First-principles data

Calculations on an orthorhombic SrPtZn(001) slab (space group Pnma) (outermost layer Zn, subsurface Pt) with DFT-r2SCAN yield a tensile surface stress averaged over directions of 0.7 N/m. With DFT-r2SCAN, we obtain for a monoclinic Sc3Zr2Co2(001) slab (space group C2/m) (outermost layer Sc, subsurface Co) a tensile surface stress averaged over directions of 0.9 N/m. With DFT-r2SCAN, we obtain for the (112) surface of Sr5InGe2 (space group I4/mcm) (ending in half a plane of Sr over Sr) a tensile surface stress averaged over directions of 0.4 N/m. Calculations on the (001) surface of LaPt3Ga4 (space group P4/mmm) (ending in half a plane of La over Pt) with DFT-r2SCAN yield a tensile surface stress averaged over directions of -0.9 N/m. With DFT-r2SCAN, we obtain for the (01-12) surface of NiIr2F9 (space group P321) (ending in half a plane of NiF over F) a tensile surface stress averaged over directions of 0.5 N/m. With DFT-r2SCAN, we obtain for an orthorhombic BaAu2Al(001) slab (space group Pnma) (outermost layer Au, subsurface Al) a tensile surface stress averaged over directions of 0.7 N/m. With DFT-r2SCAN, we obtain for a tetragonal TbCo2B2(001) slab (space group I4/mmm) (outermost layer half a layer of Tb, subsurface B) a tensile surface stress averaged over directions of 1.1 N/m. Calculations on a monoclinic SnSbSe3(10-1) slab (space group P2_1/m) (outermost layer Se, subsurface Sn) with r2SCAN+rVV10 yield a tensile surface stress averaged over directions of 1.0 N/m. Calculations on the (201) surface of Fe5O7 (space group C2/m) (ending in half a plane of O over FeO) with DFT-r2SCAN yield a tensile surface stress averaged over directions of -1.6 N/m. With r2SCAN+rVV10, we obtain for the (100) surface of SnTe2S6 (space group C2/m) (ending in Te over 2 S) a tensile surface stress averaged over directions of 0.2 N/m. With DFT-r2SCAN, we obtain for a tetragonal Nb2RuPtSn2(101) slab (space group I-42d) (outermost layer half a layer of NbSn, subsurface Pt, NbSn and Ru) a tensile surface stress averaged over directions of 1.6 N/m. With DFT-r2SCAN, we obtain for a rhombohedral NiCu(01-12) slab (space group R-3m) (outermost layer 0.5 Cu (out of NiCu), subsurface NiCu0.5 (out of NiCu) and NiCu) a tensile surface stress averaged over directions of 1.5 N/m. Calculations on the (10-1) surface of Nb2PdSe6 (space group C2/m) (ending in Se over Se and Nb) with r2SCAN+rVV10 yield a tensile surface stress averaged over directions of 0.8 N/m. Calculations on the (0001) surface of HfNbC2 (space group R-3m) (ending in half a plane of Hf over C) with DFT-r2SCAN yield a tensile surface stress averaged over directions of 1.6 N/m. With DFT-r2SCAN, we obtain for an orthorhombic TaCoB2(101) slab (space group Pnma) (outermost layer 2 Co, subsurface 2 B) a tensile surface stress averaged over directions of 4.6 N/m. With r2SCAN+rVV10, we obtain for the (01-12) surface of Zn2GaCr3Te8 (space group R-3m) (ending in half a plane of Cr2Te4 over Zn) a tensile surface stress averaged over directions of 0.4 N/m.